HSE06 (VASP, unrelaxed, k points: 4, spin orbit: False) gives B_i in the a-Hf0.50Si0.50 layer of a contact to Si (site 2, coordination 3 Hf + 5 Si, sample 3) a segregation energy relative to the bulk of -1.04 eV and a ΔΦBn of -0.009 eV.

r2SCAN+rVV10 (our DFT code, mesh ang: 32) gives the Σ11(113) Co GB in a 2-fold simulation cell with solute N inserted into interstitial void 1 a segregation energy per point defect of -0.66 eV and a specific grain-boundary energy of 0.0600 J m-2.

HSE06 + SOC predicts that Sn for Si in plane 3 (site 1, with 4 Si as neighbours) at a contact of amorphous Ti0.50Si0.50 on Si, sample 11 has a segregation energy relative to the bulk of 0.15 eV and a ΔΦBn of -0.049 eV.

r2SCAN (VASP, relaxed, arrangements: 3) predicts that the O jump along the O–Si(4+)–O linkage around site 16 (∠Si–O–Si = 143° and 152°) in Si(001)–SiO2 interface model B strained by +2.0% and carrying a charge of +1 has a reaction energy of the hop of 0.170 eV.

the mean of r2SCAN and BEEF-vdW gives O_ads on Ir(111) covered with one monolayer of Rh an O chemisorption energy at 1/4 ML of -1.97 eV, an O adsorption energy (θ = 1/4 → 1/2 ML) of -1.59 eV, an O adsorption energy (θ = 1/2 → 1 ML) of -0.81 eV, a work function shift at 1/4 ML coverage of 0.56 eV, a ν⊥(O) at 1/4 ML of 462 1/cm and an E(swapped) − E(unswapped) for the top two layers under oxygen of 0.17 eV/atom.

r2SCAN (our DFT code, on a learned potential's structure, transmission mesh ang: 130) predicts that the Cu Σ5(310) grain boundary has a specific resistance AR of 0.151 fΩ m².

r2SCAN (our DFT code, on a learned potential's structure, mesh ang: 24) predicts that a Σ3(112) grain boundary in W with N in hole 1 has a segregation energy per point defect of -1.81 eV and a specific grain-boundary energy of -1.50 J m-2.

r²SCAN gives a Σ13(320) GB in Mo containing an interstitial C impurity in cavity 1 an excess volume per unit area of 0.300 angstrom and a specific resistance AR of 0.709 fΩ m².

r2SCAN (our DFT code, mesh ang: 45) predicts that the C-decorated Co Σ9(114) grain boundary (GB variant 2, interstitial sites 1 and 3 both occupied) has a segregation energy per point defect of -0.8 eV and a specific grain-boundary energy of 0.21 J m-2.

MP2 (PySCF, basis: jun-cc-pV(Q+d)Z) predicts that the insertion of CF(OH) into H3C-SiH3 has a singlet–triplet separation of the inserting reagent of 234.45 kJ/mol.

HSE06 gives Si hopping along Si³⁺-O-Si⁴⁺ at a Si(110)/SiO2 interface, model D (across 7: Si-O-Si 127°) at -3.0% strain a formation energy E_f relative to the atom in bulk crystalline Si of 4.70 eV, a reaction energy of the hop of -0.530 eV and a migration barrier height ΔEm of 0 eV.

HSE06 gives C migration along the NH–Si⁴⁺–NH path (each NH replacing O) at the Si(001)/SiO2 interface under -3.0% strain (model A, around site 4, Si–O–Si angles of 126° and 162°) a reaction energy of the hop of 1.92 eV and a migration barrier height ΔEm of 3.64 eV.

r2SCAN (CP2K, on a learned potential's structure, mesh ang: 44, transmission mesh ang: 260) predicts that a Σ13(510) GB in W containing an interstitial B impurity in cavity 1 has a specific resistance AR of 1.019 fΩ m².

r²SCAN predicts that P for Si in the film (site 2, with 4 Co and 2 Si as neighbours) at a contact of amorphous Co0.50Si0.50 on Si, sample 1 has a dopant-induced volume change of 2.67 Å³, an energy remaining after the dopant is removed of 0.0062 eV and an absolute residual volume change after dopant removal of 2.9 Å³.

r2SCAN (our DFT code, on VASP's structure) predicts that Si-site Al at the junction of amorphous Ti0.33Si0.67 with Si (sample no. 4, layer 1, site no. 3, local environment: 1 Ti, 3 Si) has a segregation energy relative to the bulk of -1.12 eV and a ΔΦBn of 0.180 eV.

HSE06 predicts that Si hopping along B(for Si⁰)-Si²⁺-O at a Si(001)/SiO2 interface, model A (entry 24: Si-Si 2.32 Å, Si-O-Si 139°) has a reaction energy of the hop of -0.970 eV.

ωB97M-V (Psi4, def2-TZVPD, basis: jun-cc-pV(Q+d)Z) gives F3Si–OCH3 an energy change on reaction with one fluorine atom of -1.645 eV.

r2SCAN (VASP, relaxed) gives the B-for-Si substitution in layer 1 of wide a-Ti0.50Si0.50/Si interface sample 6 (site 5, NN: 1 Ti + 4 Si) a segregation energy relative to the bulk of -0.58 eV, a ΔΦBn of 0.099 eV and a dopant-induced volume change of -9.98 Å³.

r²SCAN predicts that the carbon impurity occupying germanium site 24, surrounded by 7 Ti, in an amorphous Ti0.50(Si,Ge)0.50 film contacting Si0.5Ge0.5 (wide sample 6) has a dopant-induced volume change of -13.4 Å³, an energy remaining after the dopant is removed of 0.047 eV and an absolute residual volume change after dopant removal of 0.55 Å³.

ωB97M-V (PySCF) gives H3Si–SnH3 bond insertion by B(OH) a barrier to insertion of 56.41 kJ/mol.

HSE06 + SOC gives Se for Ge in plane 4 (site 7, with 1 Ge and 3 Si as neighbours) at a contact of amorphous Ti0.50(Si,Ge)0.50 on Si0.5Ge0.5, wide sample 3 a segregation energy relative to the bulk of -1.58 eV and a ΔΦBn of -0.425 eV.

r2SCAN (our DFT code, on a learned potential's structure, mesh ang: 32) gives the Cl-doped W Σ9(114) grain boundary (Cl replacing W at the open site) a segregation energy per point defect of -2.34 eV.

the mean of r2SCAN and BEEF-vdW predicts that the O/Ti(0001) system after a total O2 exposure of 3 L at T = 350 K has an adsorption energy of the last O atoms added of -5.83 eV and a ⟨E_ads(O)⟩ of -6.03 eV.

HSE06 + SOC predicts that the P-for-Ge substitution at plane 4, site 4 (1 Ge + 3 Si coordination) in a-Ti0.33(Si,Ge)0.67-on-Si0.5Ge0.5 contact sample 2 has a segregation energy relative to the bulk of -0.66 eV and a ΔΦBn of -0.964 eV.

r2SCAN (VASP) gives the oxygen left on a one-atom-thick platinum overlayer on the (0001) face of ruthenium by an exposure of 1000 L to O2 at 250 K an adsorption energy of the last O atoms added of -0.43 eV and a ⟨E_ads(O)⟩ of -0.37 eV.

r2SCAN (VASP) gives atomic oxygen on the Ru monolayer supported on Ir(111) at a strain of +8% an O chemisorption energy at 1/4 ML of -3.34 eV and an O adsorption energy (θ = 1/4 → 1/2 ML) of -2.58 eV.

HSE06 (VASP, on a learned potential's structure, coarse mesh) gives a (11-21) grain boundary in ruthenium with carbon occupying interstitial position 1 a segregation energy per point defect of -0.64 eV and a specific grain-boundary energy of 0.62 J m-2.

r²SCAN predicts that Sb for Si in plane 5 (site 8, with 4 Si as neighbours) at a contact of amorphous Ti0.50Si0.50 on Si, wide sample 1 has a dopant-induced volume change of 3.78 Å³, an energy remaining after the dopant is removed of 0.024 eV and an absolute residual volume change after dopant removal of 2.4 Å³.

HSE06 + SOC predicts that substitutional As on Si site 22, coordinated by 5 Ti and 2 Si, on the film side of the interface between Si and amorphous Ti0.50Si0.50 (wide sample 6) has a segregation energy relative to the bulk of -0.8 eV and a ΔΦBn of -0.004 eV.

BEEF-vdW (Quantum ESPRESSO, free layers: 2, k points: 12, layers: 4) predicts that oxygen on a monolayer of Mo on Ag(111) has an O chemisorption energy at 1/4 ML of -4.64 eV.

the mean of r2SCAN and BEEF-vdW gives atomic oxygen on the Mo monolayer supported on W(110) at a strain of +6% an O chemisorption energy at 1/4 ML of -4.33 eV, a ν⊥(O) at 1/4 ML of 425 1/cm and an E(swapped) − E(unswapped) for the top two layers under oxygen of 0.13 eV/atom.

r2SCAN (our DFT code, on a learned potential's structure, cutoff ev: 600, lead ang: 28, mesh ang: 44, transmission mesh ang: 220) gives a Σ3(111) grain boundary in Rh with P for its roomy atom and P for its tight atom, in a 2-fold cell a specific resistance AR of 1.281 fΩ m².